Task: estimate the DFT (PBEsol) result for monoclinic InTi$_3$N in C2/m, no. 12.
Answer: V/N 14.7 Å³ per atom

Q: What does HSE06 hybrid DFT give for the (010) surface of orthorhombic Zn$_4$CdSe$_3$Te$_2$ in Imm2, no. 44 (4.2 Å film)?
A: The calculated band gap is 2.55 eV.

Task: estimate the HSE06 hybrid DFT result for a sheet of monoclinic SnGeBi$_4$Te$_8$ in P2/m, no. 10 (1 layer).
Answer: IP 5.18 eV

Q: What does PET-MAD-S 1.6 (machine-learned potential) give for Pb substituting for Au in K2AuP in Cmcm (1 in 8)?
A: The substitution energy E$_{sub}$ is 1.55 eV.

Task: estimate the DFT (PBEsol) result for neutral C in an interstitial position in rhombohedral HfAs in R3m, no. 160 (28-atom cell).
Answer: electronic density of states near the Fermi level (within about 0.4 eV) 0.304 states/eV per atom

Task: estimate the r2SCAN meta-GGA result for Hf substituting for Zr (next to 8 In, 1 Mg and 3 Zr) in MgZr5In6 in P-1 (1 in 10).
Answer: cell parameter a 5.453 Å, unit-cell edge length b 6.266 Å, c 8.268 Å, mean dopant–neighbour distance over the 12 closest atoms 3.127 Å and change in average atomic volume -0.238 %

Q: What does TASK give for tetragonal Sn$_7$Ru$_5$ in I4mm, no. 107?
A: The electronic density of states near the Fermi level (within about 0.4 eV) is 0.622 states/eV per atom.

Q: What does r2SCAN meta-GGA give for tetragonal CuAu$_4$ in I4/mmm, no. 139 (remark: doubtful: the k-mesh, or the interpolation on it, may be too coarse)?
A: The electronic density of states near the Fermi level (within about 0.4 eV) is 0.249 states/eV per atom.

Q: What does r2SCAN+D3(BJ)-ATM give for substitutional Si on the B site (site 2 of 2) in monoclinic LuCa$_4$B$_3$O$_{10}$ in Cm, no. 8 (1 in 6)?
A: The substitution energy E$_{sub}$ is 2.25 eV.

Q: What does MACE-MPA-0 (machine-learned potential) give for neutral H in an interstitial position in rhombohedral SnSr$_4$O$_6$ in R$\bar{3}$c, no. 167 (44-atom cell, from the pure elements)?
A: The E$_f$ is -0.11 eV.

Q: What does r2SCAN meta-GGA give for the (010) surface of ScZnSn in Pnma (8.6 Å film)?
A: The surface energy per unit area is 1.09 J/m^2.

Task: estimate the DFT (PBEsol) result for substitutional Pt on the Rh site in rhombohedral BiRhMg$_2$O$_6$ in R3, no. 146 (1 in 4).
Answer: electronic density of states near the Fermi level (within about 0.4 eV) 0.270 states/eV per atom